Computed values

compound, symmetry, case, method, remark, result
substitutional Si replacing the dangling-bond Al of the N3 back-bonded site near a Si3N4–polar Al0.25Ga0.75N interface, -, "interface 1: metal-face Al0.25Ga0.75N(0001)/Si3N4, 0.7 Å into Al0.25Ga0.75N", HSE06, one site in one model; this method missed its lab check, "isotropic HFCC (69Ga) of the atom with the largest spin population, charge state -1 3656.1 MHz"
the reaction NiCp(NO)* → Ni(cyclo[CCHCHCHCH])(NO)* + H* on Ni/Si-terminated NiSi(111) precovered with 2.6 Si per nm², -, 1.16 nm² cell, optB88-vdW//rev-vdW-DF2, the same calculation in rev-vdW-DF2 missed its lab check on clean surfaces' barriers; an adsorbed state may be short-lived, activation barrier relative to the adsorbed reactant 1.34 eV
SiI3(ads) → SiI2(ads) + I(ads) on tetragonal MoSi2(110) (Mo/Si termination), -, -, rev-vdW-DF2, this method missed its lab check, activation barrier relative to the adsorbed reactant 0.27 eV
a-In–Ga–Zn–O with cation ratio In:Ga:Zn = 1:1:4, -, "Zn atom (bonded to 4 O at 1.96 to 2.00 Å), no defects, quench #6", r2SCAN with semicore states, such values missed their lab check; a learned potential made the glass, zinc-67 quadrupolar coupling C_Q -20.2 MHz
Si(100)-(2×1):F with one F on each dimer atom, -, "etch step (*Si)SiF3 + Cl(g) → *Si• + SiClF3(g) (Cl• breaking the last Si-Si back bond; once the site has reacted with 2 F2), 1.18 nm² supercell", RPBE//r2SCAN+rVV10, r2SCAN+rVV10 missed its lab check on barriers; a barrierless path may exist; its electronic state is in doubt; semilocal DFT tends to lower or remove radicals' barriers, "barrier for the reverse step, starting from the adsorbed products 3.04 eV; overall barrier height with desorption, max(E_j − E_i) for state j after state i 0.17 eV"
amorphous In-Ga-Zn oxide (In:Ga:Zn = 4:2:3), -, "O atom (bonded to 2 Ga and 1 Zn; 2.67 Å from the defect) at an O vacancy with one H 2.8 Å away (charge -1; as H on metal; the missing O was bonded to 3 In; the metals nearest to the vacant site are In at 1.9 Å, In at 2.0 Å, In at 2.5 Å, In at 3.1 Å and In at 3.2 Å)", r²SCAN, "not checked against measurements; a learned potential made the glass; metals trap two of the electrons, and in HSE06 such forms are almost never as stable as charge +1; without the cell's charged background, about 0.2 eV higher per unit of positive charge; with the core hole its sign may differ", "ΔE_B(O 1s, initial state) with respect to the pristine-film O average 0.24 eV; initial-state O 1s core-level shift (CLS) from the same atom's binding energy in the pristine structure -0.12 eV"
"(Al,Ta)-codoped HfO2 in the non-polar Pbcn phase, with Al on 6.25% and Ta on 6.25% of cation sites", -, "epitaxially strained to the (001) plane of the polar phase at -2% biaxial strain, in its own lowest-energy orientation, single Hf28Al2Ta2O64 SQS", LDA, not checked against measurements, "shortest edge length of the pseudo-cubic unit cell 4.842 Å; median of the three pseudocubic lattice parameters 5.075 Å; max(a_pc, b_pc, c_pc) 5.611 Å"
α-cristobalite-type SiO2(101) with a surface NH2 concentration of 4.9 × 10¹⁸ m⁻², -, "O atom (in CHO; bonded to C, and to Si of the surface) of reacted CO (turned into CH2NO (with NH2 from the slab, on Si)), adsorbate coverage of 0.61 per nm²", PBEsol ΔSCF on r2SCAN+rVV10 geometries, "its lab check passed, but had no case like this; one of several forms of this termination; the surface is metastable, as it has a lower form; other products may be lower", binding energy E_b of the oxygen 1s level with respect to the vacuum level of the surface without adsorbates (calibrated to one measured line) 537.45 eV; O 1s chemical shift referenced to the substrate's own O 1s line 1.10 eV
InGaZnO4, P2/m, "Li on Zn's site next to Mg on Zn's site, Ga and Zn ordered in rows, charge 0, spin 1/2, about C1 symmetry, nucleus: O with 2 Ga at 1.86 to 2.11 Å and 2 Zn at 2.03 to 2.04 Å, 2.65 Å from the atom with the most spin", HSE06, -, isotropic ¹⁷O hyperfine constant A_iso -5.47 MHz; uniaxial hyperfine constant b of the oxygen-17 nucleus (A∥ = a + 2b) -9.55 MHz; ¹⁷O nuclear quadrupole coupling e²Qq/h -2.71 MHz; electric field gradient asymmetry parameter 0.41; ∫(ρ↑ − ρ↓) dV over the atom's Voronoi cell 0.051 electrons; local s-channel spin population (PAW-sphere projection) 0.001 electrons
rocksalt magnesium oxide, -, "S substituting for O (S_O), charge +1, spin 1/2, about D2h symmetry, nucleus: O with 6 Mg at 2.08 to 2.11 Å, 5.93 Å from the atom with the most spin, mean of 2 alike", DD-PBE0 on HSE06 geometries, -, isotropic ¹⁷O hyperfine constant A_iso -0.77 MHz; uniaxial hyperfine constant b of the oxygen-17 nucleus (A∥ = a + 2b) -1.40 MHz; ¹⁷O nuclear quadrupole coupling e²Qq/h -0.26 MHz; ∫(ρ↑ − ρ↓) dV over the atom's Voronoi cell 0.007 electrons
amorphous In-Ga-Zn oxide (In:Ga:Zn = 10:1:1), -, "In atom (bonded to 5 O at 2.07 to 2.18 Å), defect-free, quenched sample 6", r2SCAN with semicore states, "such values missed their lab check, which had only other elements; a learned potential made the glass", quadrupole coupling constant C_Q of ¹¹⁵In -138 MHz
polar orthorhombic HfO2 (space group Pca2_1) with 6.25% of the cations replaced by Gd and 3.12% of the anions replaced by F, -, "zero external stress, single Hf30Gd2O62F2 SQS cell, concerted ferroelectric switching via tetragonal geometry", r2SCAN+rVV10, this method missed its lab check; the tetragonal structure is distorted; real films switch at far lower fields, "forward intrinsic coercive field (maximum-slope estimate from the switching path) 16.7 MV/cm; E_c (intrinsic, max. path slope, backward) 17.3 MV/cm"
gaseous GaMe(NHMe), -, name: methyl(methylamido)gallium, G0W0@ωB97X-D3(BJ)//ωB97X-D3(BJ), not checked against measurements, "binding energy of occupied level 13, counted from the highest, with levels of like energy grouped 25.5 eV; binding energy of occupied level 14, counted from the highest, with levels of like energy grouped 26.8 eV"
"unsupported w-AlN(10-10) film (P6_3mc, 6 cation layers)", -, "3×2 cell, bare, 1 Sc_Al per 92 Å² cell, dopants in the second cation layer", PBEsol on r2SCAN+rVV10 geometries, not checked against measurements, solution energy (taking up rock-salt ScN and giving off wurtzite AlN) 1.132 eV per Sc; ΔE_vac(doped) − ΔE_vac(undoped) with ΔE_vac taken as dopant-side face minus far face -0.11 eV
Mo at the coincidence interface of Rh(111) with N-terminated wurtzite AlN(000-1), -, "one solute atom per 0.75 nm², matched at 4:3 surface cells, rotated by 30°, AlN strained by -0.1% and -0.1%", PBEsol, "the same calculation in r2SCAN missed its lab check; an idealized interface, with no sites tried inside the AlN", "ΔW_sep per solute atom (Rice-Wang), solute on the Rh fracture surface, negative for embrittlement -0.09 eV"
gaseous WCl2I3, -, -, ωB97M-V//ωB97X-D3(BJ), -, ground-state spin multiplicity 2